Calculated properties

When a hydrogen interstitial (H(i)) in B3 aluminium phosphide is calculated with HSE06 hybrid DFT, the distance from the H atom to its nearest neighbour, P (charge +1) is 1.43 Å and the distance from the H atom to its nearest neighbour, Al (charge -1) is 1.90 Å.